When the reaction chain-C6* → 2 CCC* on Ir(111) (chain-C6: a chain of bare carbon atoms) is calculated with harmonic transition-state theory on rev-vdW-DF2 (remark: this method missed its lab check on barriers), the base-10 logarithm of the forward reaction rate constant in s⁻¹ at 200 °C is -9.1, the base-10 logarithm of the forward reaction rate constant in s⁻¹ at 300 °C is -5.3, the base-10 logarithm of the forward reaction rate constant in s⁻¹ at 400 °C is -2.6 and the lg(k$_{rev}$/s⁻¹) at 300 °C, site-normalised, unit coverages is 1.1.

When the step in which adsorbed NH$_{3}$ and adsorbed F react to give adsorbed NH$_{2}$ and adsorbed HF on Cu(111) is calculated with harmonic transition-state theory on r2SCAN+rVV10//rev-vdW-DF2 (remark: the same calculation in rev-vdW-DF2 missed its lab check on barriers), the log10 of the forward rate constant in s⁻¹ at 200 °C, per site at unit coverages is 3.8, the log10 of the forward rate constant in s⁻¹ at 300 °C, per site at unit coverages is 5.2, the log10 of the forward rate constant in s⁻¹ at 400 °C, per site at unit coverages is 6.2 and the lg(k$_{rev}$/s⁻¹) at 300 °C, site-normalised, unit coverages is 12.3.

When an O atom (bonded to 3 In and 1 Zn; 2.56 Å from the defect) (the higher in coupling of 2 such) at interstitial H (charge -1; as H on metal; nearest metals In at 1.9 Å, In at 1.9 Å, In at 2.5 Å, In at 2.8 Å and Zn at 3.3 Å) in amorphous In-Ga-Zn-O (In:Ga:Zn = 5:1:3) is calculated with HSE06 on r2SCAN geometries (remark: such values missed their lab check; a learned potential made the glass; usually not the lowest form at this charge), the ¹⁷O quadrupolar coupling constant C_Q is 4.62 MHz.

When the reaction C4H12NOSi* + H2O → C4H13NOSi + OH* at a full inhibitor layer of bis(dimethylamino)dimethylsilane (bound by SiMe2(NMe2)2 + H* → SiC4H12N* + C2H7N; 2.0 per nm²) on non-crystalline TiO$_{2}$ with 4.1 surface OH groups per square nanometer (1.46 nm² cell) is calculated with optB88-vdW//r2SCAN+rVV10 (remark: r2SCAN+rVV10 missed its lab check on layers' densities and losses; one patch of a glass that a learned potential made), the energy of the adsorbed products relative to the separated reactants is -0.44 eV, the net reaction energy with reactants and products at infinite separation is 1.24 eV and the by-product desorption energy is 1.68 eV.

We ran DFT (r2SCAN) on a substitutional Ge atom adjacent to a substitutional B atom in cubic diamond (carbon) (charge +1, C3v symmetry, atom: the defect's B, with 3 C and 1 Ge as neighbours) and found that its single-atom spring constant k$_{max}$ along the stiffest direction with all other atoms clamped is 43.2 eV/Å², its on-site force constant along the intermediate principal axis (all other atoms fixed) is 42.6 eV/Å² and its on-site force constant along the softest direction (all other atoms fixed) is 27.8 eV/Å².

We ran DFT (r2SCAN) on a Zn atom (bonded to 4 O; to 5 O without the defect; 2.44 Å from the defect) at an O vacancy holding one H (charge +1; as H on metal; the missing O was bonded to 2 In and 2 Zn; nearest metals Zn at 1.7 Å, In at 2.3 Å, Zn at 2.4 Å, In at 2.8 Å and Zn at 4.3 Å) in InGaZnO$_{4}$ in a low-density amorphous state at 5.24 g/cm³ (remark: not checked against measurements; a learned potential made the glass; includes a lasting rearrangement of the glass; without the cell's charged background, about 0.2 eV higher per unit of positive charge; with the core hole its sign may differ) and found that its initial-state Zn 1s core-level binding energy shift relative to the Zn average in the defect-free film is 0.04 eV and its initial-state Zn 1s core-level shift (CLS) from the same atom's binding energy in the pristine structure is -0.39 eV.

When a Zn atom (neighbours O at 1.92, 1.93, 1.98 and 2.16 Å; nearest metal Ga at 2.86 Å; 5.1 Å from the defect) at an O vacancy (charge +1; the missing O was bonded to 1 Ga and 3 Zn; nearest metals Ga at 1.6 Å, Zn at 2.3 Å, Zn at 2.4 Å, Zn at 2.5 Å and Ga at 3.5 Å) in amorphous Ga-Zn oxide (Ga:Zn = 1:2) is calculated with LAK on r2SCAN geometries (remark: a learned potential made the glass; this form is never the stable one in HSE06), the l = 0 component of the spin population in the atom's PAW augmentation sphere is 0.002 electrons, the p-orbital spin population in the atom's PAW sphere is 0.003 electrons and the n$_{d}$↑ − n$_{d}$↓ in the atom's PAW sphere is 0.003 electrons.

When N on O's site next to a vacancy of O in rutile GeO2 [P42/mnm] (charge +2, spin 1/2, about C2v symmetry, nucleus: O with 3 Ge at 1.88 to 1.90 Å, 3.21 Å from the atom with the most spin, mean of 2 alike) is calculated with DD-PBE0 on HSE06 geometries, the ¹⁷O isotropic hyperfine coupling constant is 0.54 MHz, the anisotropic ¹⁷O hyperfine coupling constant b (A∥ = a + 2b) is -0.61 MHz, the ¹⁷O C$_{Q}$ is 7.94 MHz and the atomic spin population (Voronoi partitioning) is 0.002 electrons.

We ran ωB97M-V//ωB97X-D3(BJ) on the gas-phase dissociative ionization e⁻ + Rh(OMe)2 → Rh(OMe)⁺ (rearranged) + OCH3 + 2 e⁻ (remark: not checked against measurements) and found that its thermochemical onset at 0 K is 9.91 eV.

We ran HSE06-D3(BJ)//r2SCAN+rVV10 on the reaction O-H* + ZrCl4 → O-ZrCl3* + HCl on amorphous HfO2 with 6.7 OH per nm² (1.19 nm² cell) (remark: r2SCAN+rVV10 missed its lab check on barriers; one patch of a glass that a learned potential made) and found that its transition-state level, with the zero of energy at the separated reactants is -1.86 eV.

We ran DFT (r2SCAN) on N on Te's site next to interstitial H in ZnTe [F-43m] (charge 0, C3v symmetry) and found that its length of the H–N bond at the defect center in a supercell of 64 lattice sites with single-k-point sampling is 1.026 Å and its total spin magnetic moment is 0 μ_B.

We ran PBEsol on HSE06+D3(BJ) geometries on the model's only Hf atom bonded to five O and one Se in the amorphous HfO2 in a stack of a-HfO$_{2}$/1L-WSe$_{2}$ heterostructure (remark: atoms' shifts narrowly missed their lab check; one small model of the interface; the frozen core made Hf's shifts 21% too large in test molecules) and found that its initial-state Hf 4f BE shift vs. the mean BE inside a-HfO$_{2}$ is -0.08 eV.

When F in an interstitial position adjacent to Si-site Hf in α-quartz silicon(IV) oxide [P3$_{2}$21, no. 154] (charge -1, atom: F with 1 Hf at 2.00 Å and 3 O at 2.48 to 2.56 Å, part of the defect) is calculated with HSE06 ΔSCF on r2SCAN geometries (remark: such values missed their lab check, which had only other elements), the F 1s XPS chemical shift vs. F on the O site (q = +1) is -7.70 eV.

When a surface N atom (bonded to 2 H and Si, and to Br of the adsorbate; donating an H bond to N; level with the adsorbate-free surface's top heavy atom) beside intact adsorbed Br2 on β-Si3N4(0001) with 6.0 NH2 and 6.0 NH per nm² (coverage 0.67 per nm²) is calculated with PBEsol ΔSCF on r2SCAN+rVV10 geometries (remark: its lab check passed, but had no case like this), the N 1s XPS binding energy referred to the vacuum level of the surface before adsorption and calibrated to a single measured peak is 402.79 eV and the N 1s CLS relative to the substrate component is 2.23 eV.

When the reaction Ni(tmeda)Cl2(g) + 11/3 AlH3(N(CH3)3)(g) → NiAl3(s) + 2/3 AlCl3(g) + tmeda(g) + 11/3 N(CH3)3(g) + 11/2 H2(g) (tmeda: tetramethylethylenediamine) is calculated with r2SCAN+rVV10//rev-vdW-DF2 (remark: this method missed its lab check, putting depositions too far uphill), the electronic reaction energy ΔE$_{r}$ is -2.18 eV, the free energy of reaction, ΔG$_{r}$, at 200 °C and a partial pressure of 1 bar for each gas is -6.22 eV, the free energy of reaction, ΔG$_{r}$, at 300 °C and a partial pressure of 1 bar for each gas is -6.99 eV and the free energy of reaction, ΔG$_{r}$, at 400 °C and a partial pressure of 1 bar for each gas is -7.77 eV.

We ran RPBE//r2SCAN+rVV10 on the reaction C (second layer) + Si (top layer) → C (top layer) + Si (second layer) (direct exchange between the top two layers; the two bonded atoms swap places directly, with no adatom or vacancy to help) on bare Si(001)-(2×1) surface, biaxial strain −3.0% (2.22 nm² cell) (remark: not checked against measurements; a bare dimer is flat rather than buckled in some state) and found that its reaction energy (ΔE$_{rxn}$) is -0.01 eV and its ΔE$_{r}$ to the product at the lowest-energy site found is -0.19 eV.

We ran RPBE//rev-vdW-DF2 on CH$_{3}$CH$_{2}$C(ads) on Mo$_{3}$Si(110) with Si termination (remark: the same calculation in rev-vdW-DF2 missed its lab check) and found that its formation energy ΔE$_{f}$ with respect to gaseous CH$_{4}$ and H$_{2}$ is 3.22 eV.

When Ce-alloyed polar Pca2₁ ZrO$_{2}$ with Ce on 6.25% of cation sites ((001) film at -3% biaxial strain, one quasi-random Zr30Ce2O64 cell, lowest unconstrained path found for polarization reversal in 32 formula units) is calculated with DFT (PBEsol) (remark: not checked against measurements; the path passes a structure below both polar states), the transition-state energy for polarization switching, relative to the initial polar state is 29.3 meV per formula unit.

We ran DFT (PBEsol) on Sr2Rh5B4 [Fmmm] (r2SCAN structure, axes a < b < c) and found that its areal ballistic conductance for transport normal to the (001) plane is 0.371 ×10¹⁵ S/m², its areal ballistic conductance for transport normal to the (100) plane is 0.409 ×10¹⁵ S/m², its areal ballistic conductance for transport normal to the (010) plane is 0.358 ×10¹⁵ S/m², its areal ballistic conductance for transport normal to the (110) plane is 0.406 ×10¹⁵ S/m², its areal ballistic conductance for transport normal to the (101) plane is 0.400 ×10¹⁵ S/m² and its areal ballistic conductance for transport normal to the (011) plane is 0.387 ×10¹⁵ S/m².

When the aqueous conversion of [SnCl(H2O)5]³⁺ (octahedral, singlet) to [SnCl(H2O)6]³⁺ (pentagonal bipyramidal, singlet) (balanced by liquid water) is calculated with ωB97M-V/SMD//B3LYP-D4 with no outer waters (remark: not checked against measurements), the standard Gibbs energy change (ΔG°, 25 °C) is 12.2 kJ mol⁻¹.

We ran r2SCAN+rVV10 on polar orthorhombic (Pca21) ZrO$_{2}$ with Y on 12.5% of the cation sites and Nb on 12.5% of the cation sites (stress-free, one quasi-random Zr24Y4Nb4O64 cell, uniform polarization reversal with oxygen crossing the cation planes, through Pbcm) (remark: not checked against measurements) and found that its transition-state energy for polarization switching, relative to the initial polar state is 116.2 meV per formula unit, its energy of the switched state relative to the initial state, with the dopant sites unchanged is 0.6 meV per formula unit and its P$_{sp}$ (half the switching charge along c) is 66.9 μC/cm².

We ran r2SCAN+rVV10 on an isolated slab with 6 metal-atom layers built from bulk ferroelectric Pca21 ZrO$_{2}$ in the (100) orientation (polar axis c, with 1 HF taken up on each face per 26 Å² cell) (remark: the same calculation in HSE06 missed its lab check; sensitive to the arrangement of H; the k-mesh can miss a band edge) and found that its ionisation energy I from bulk E$_{v}$ (mean of top and bottom faces) is 7.99 eV.

We ran RPBE//rev-vdW-DF2 on *Nb(CH$_{3}$)$_{2}$Cl$_{2}$ → *Nb(CH$_{3}$)Cl$_{2}$ + *CH$_{3}$ on the Si-terminated (10$\bar{1}$2) facet of NbSi$_{2}$ (remark: the surface itself rearranges; only an estimate, as no saddle converged) and found that its activation barrier relative to the adsorbed reactant is 0.01 eV.

We ran HISS on interstitial O in amorphous In-Ga-Zn-O with an In:Ga:Zn atomic ratio of 1:1:2 (at a site where it rests at charge 0 as a peroxide ion, with O bonded to Zn at 2.01 Å, In at 2.17 Å, and O bonded to Zn at 1.97 Å, In at 2.29 Å, Fermi level at the conduction band minimum, against ½O2) (remark: a learned potential made the glass; not checked against measurements, and a related check on crystals missed; one site in one model) and found that its E$_{form}$, charge state 0 is 0.42 eV.

When an M-phase (P21/c) Hf$_{0.5}$Zr$_{0.5}$O$_{2}$ (011) film with 8 layers of metal ions and vacuum on both sides (Hf and Zr in alternate planes, with 4 H2O taken up on each face per 38 Å² cell) is calculated with r2SCAN+rVV10 (remark: not checked against measurements; some molecules are loosely bound and turn easily; sensitive to the arrangement of H), the effective CN in cation plane 1, counted from the surface of higher vacuum energy is 6.6, the effective CN in cation plane 2, counted from the surface of higher vacuum energy is 6.7, the effective CN in cation plane 3, counted from the surface of higher vacuum energy is 6.7, the effective CN in cation plane 4, counted from the surface of higher vacuum energy is 6.7, the effective CN in cation plane 5, counted from the surface of higher vacuum energy is 6.7 and the effective CN in cation plane 6, counted from the surface of higher vacuum energy is 6.7.

When the aqueous conversion of [VO2(C4H6O6)(H2O)3]⁺ (distorted octahedral, singlet, ligand bound by 1 carboxyl O, protonated at alcohol O ×2 and carboxyl O ×2) to [VO(C4H5O6)(OH)(H2O)2]⁺ (trigonal bipyramidal, singlet, ligand bound by 1 alcohol O, protonated at alcohol O and carboxyl O ×2) (balanced by liquid water; ligand, in any protonation state: L-tartrate) is calculated with PBE0-D3(BJ)/SMD//B3LYP-D4 with no outer waters (remark: not checked against measurements), the standard Gibbs energy change (ΔG°, 25 °C) is -10.6 kJ mol⁻¹.

When the 90° Shockley partial dislocation in boron nitride (BN) [F$\bar{4}$3m, no. 216] (Burgers vector 1/6⟨112⟩, line along ⟨110⟩, glide plane (111), lowest core structure found, dipole array with cores 12 Å apart) is calculated with DFT (r2SCAN) (remark: the same calculation in HSE06 missed its lab check), the highest occupied level relative to the bulk VBM, over both cores (bulk band gap 5.0 eV) is 1.83 eV and the lowest empty electronic level of the two cores, referenced to the bulk E$_{v}$ (E$_{g}$,bulk = 5.0 eV) is 2.40 eV.

When the reaction Co(EtCp)2(g) + 2 SiH2I2(g) → CoSi2(s) + 2 cyclo[C(CHCH3)CHCHCHCH](g) + H2(g) + 4 HI(g) is calculated with RPBE//rev-vdW-DF2 (remark: this method missed its lab check, putting depositions too far uphill), the electronic reaction energy ΔE$_{r}$ is 2.70 eV, the free energy of reaction, ΔG$_{r}$, at 200 °C and a partial pressure of 1 bar for each gas is -0.28 eV, the free energy of reaction, ΔG$_{r}$, at 300 °C and a partial pressure of 1 bar for each gas is -0.80 eV and the free energy of reaction, ΔG$_{r}$, at 400 °C and a partial pressure of 1 bar for each gas is -1.33 eV.

When Al-doped 3C-SiC (F-43m) with 3.7% of the C sites substituted (1.8×10²¹ cm⁻³) (periodic array of neutral dopants, at the undoped r2SCAN lattice, no spin-orbit coupling) is calculated with DFT (r2SCAN) (remark: not checked against measurements), the net magnetisation per impurity atom is 0.95 μ_B, the local magnetization on Al is 0.14 μ_B and the magnetic moment μ$_{NN}$ on the neighbors of Al is 0.20 μ_B.

When interstitial O in amorphous In-Ga-Zn oxide (In:Ga:Zn = 1:2:1) (at a site where it rests at charge 0 as a peroxide ion, with O bonded to Ga at 1.87 Å, Zn at 2.22 Å, and O bonded to Zn at 1.96 Å, In at 2.15 Å, Fermi level at the conduction band minimum, against ½O2) is calculated with hybrid DFT (HSE06) (remark: a learned potential made the glass; not checked against measurements, and a related check on crystals missed; a single hole may be bound too weakly; one site in one model), the E$_{form}$, charge state -1 is 0.86 eV.

When B2 nickel monoaluminide [Pm$\bar{3}$m, no. 221] (r2SCAN structure) is calculated with PBEsol + Boltzmann transport with a constant relaxation time (remark: the same calculation in r2SCAN missed its lab check on Hall coefficients for a constant mean free path), the ordinary Hall coefficient for ω$_{cτ}$ ≪ 1 at 295 K (R$_{H}$ < 0 for electrons) is 0.397 ×10⁻¹⁰ m³/C.

We ran RPBE on rescaled r2SCAN geometries on a freestanding 1.88-nm-thick (10$\bar{1}$0)-oriented thin film of elemental ruthenium (Ru) [P6$_{3}$/mmc, no. 194] (16 atomic layers, both faces Ru-terminated and cut 0.78 Å above the next layer) (remark: this method missed its lab check on elements' work functions) and found that its workfunction ϕ is 4.60 eV.